Calculated properties

Within r2SCAN meta-GGA, PbTcO$_{3}$ [Fd$\bar{3}$m, No. 227] is found to have a shear modulus of 77 GPa and a Young's modulus E of 200 GPa.